First-principles data

InSb/AlSb on In0.5Al0.5Sb(001)
functional: HSE06 with spin–orbit coupling
conduction-band edge of AlSb above that of InSb: 0.616 eV
valence-band edge of InSb above that of AlSb: 0.452 eV
computed band gap of InSb: 0.115 eV
computed band gap of AlSb: 1.18 eV

Ti3V on amorphous ZrO2
functional: r2SCAN with HSE06 band edges
remark: a learned potential made the glass; doubtful
Schottky barrier Φ_p: 4.17 eV

P42/mnm GeO2(100) on R3c LiTaO3(11-20)
functional: r2SCAN+rVV10 with HSE06 band edges
valence-band edge of GeO2 above that of LiTaO3: 0.792 eV
conduction-band edge of GeO2 above that of LiTaO3: -0.702 eV

lanthanum copper antimonide La4Cu5Sb8 (P4mm, No. 99)
functional: r2SCAN+rVV10
formation energy from the elements: -0.77 eV per atom

Cr(110)–TiO2(110) (brookite structure) interface
functional: r2SCAN+rVV10
interlayer distance at the interface: 1.25 Å

Sc contact on InAs(001)
functional: r2SCAN meta-GGA
specific interface energy γ_i: -2.67 J/m2

fcc Cu(110) on orthorhombic Fe3Al2Si4(010)
functional: r2SCAN+rVV10
separation work: 3.84 J/m2
minimum distance across the interface d_min: 2.44 Å
junction contact potential: 0.475 eV

pyrochlore Gd2Ti2O7(100) on cubic SrO(100)
functional: r2SCAN+rVV10
separation work: 1.23 J/m2
minimum distance across the interface d_min: 2.02 Å
potential step due to the interface dipole: 3.39 eV